Computed values

formula	space group	case	theory	remark	result
VTiC	P4/nmm	-	HSE06	-	near-Fermi-level density of states (DOS, window half-width ≈ 0.2 eV) 0.476 states/eV per atom
PtIn2	I4/mcm	on the lattice of RhIn2	N12	doubtful	near-Fermi-level density of states (DOS, window half-width ≈ 0.2 eV) 0.454 states/eV per atom
Ti3Se	Cmcm	on the lattice of Ti3S	PBEsol	-	near-Fermi-level density of states (DOS, window half-width ≈ 0.2 eV) 0.705 states/eV per atom
PtWTa6	I4/mmm	-	PBEsol	-	near-Fermi-level density of states (DOS, window half-width ≈ 0.2 eV) 0.565 states/eV per atom; GH 92.84 GPa; Young's modulus (Voigt–Reuss–Hill average) 246.4 GPa; C11 377.4 GPa; C12 160.7 GPa; C13 188.6 GPa
Zr2HfSe3Te3	P3m1	at 4.5 GPa	rVV10	-	near-Fermi-level density of states (DOS, window half-width ≈ 0.2 eV) 0.291 states/eV per atom
AgAuMg6	I4/mmm	-	r²SCAN+rVV10	-	near-Fermi-level density of states (DOS, window half-width ≈ 0.2 eV) 0.290 states/eV per atom
ruthenium metal	-	+2% uniaxial strain along [1-100], other dimensions held	HSE06	-	near-Fermi-level density of states (DOS, window half-width ≈ 0.2 eV) 0.641 states/eV per atom; average electron speed at the Fermi level 8.020 10⁵ m/s; strain energy Es 10.93 meV per atom; σ_uniaxial (tensile > 0) 12.70 GPa
Ag5Sr	F-43m	-	r²SCAN+SOC	-	near-Fermi-level density of states (DOS, window half-width ≈ 0.2 eV) 0.446 states/eV per atom
Y2AsSe	Pmmn	-	r²SCAN	-	near-Fermi-level density of states (DOS, window half-width ≈ 0.2 eV) 0.282 states/eV per atom; GH 53.02 GPa; Young's modulus (Voigt–Reuss–Hill average) 130.7 GPa; Poisson's ratio (Voigt–Reuss–Hill average) 0.232; polycrystalline longitudinal sound velocity 5.184 km/s; polycrystalline shear wave velocity 3.061 km/s
ZnCaBa	I4mm	-	PBEsol+SOC	-	near-Fermi-level density of states (DOS, window half-width ≈ 0.2 eV) 0.967 states/eV per atom; average electron speed at the Fermi level 3.676 10⁵ m/s
AgLiCdO2	P3m1	on the lattice of NaLiCdO2	WC	-	near-Fermi-level density of states (DOS, window half-width ≈ 0.2 eV) 0.433 states/eV per atom
NiPtCo2	I4/mmm	-1% biaxial strain in the (100) plane	HSE06	-	near-Fermi-level density of states (DOS, window half-width ≈ 0.2 eV) 0.448 states/eV per atom; spin polarisation near the Fermi level -55.33 %; max. atomic spin moment ms 2.295 μ_B; strain energy Es 1.223 meV per atom; mean in-plane normal stress in the tension-positive convention -1.408 GPa
AuSrSi	P6_3/mmc	-	HSE06	-	near-Fermi-level density of states (DOS, window half-width ≈ 0.2 eV) 0.586 states/eV per atom
CaCuPtSi2	I-4m2	-1.2% biaxial strain in the (001) plane	r²SCAN	-	near-Fermi-level density of states (DOS, window half-width ≈ 0.2 eV) 0.433 states/eV per atom; strain energy Es 2.665 meV per atom; mean in-plane normal stress in the tension-positive convention -2.110 GPa
Sc3Cu2Zn3	P-62m	-	r²SCAN	-	near-Fermi-level density of states (DOS, window half-width ≈ 0.2 eV) 0.770 states/eV per atom
InCu2AgS4	I-42m	-	HSE12s	-	near-Fermi-level density of states (DOS, window half-width ≈ 0.2 eV) 0.582 states/eV per atom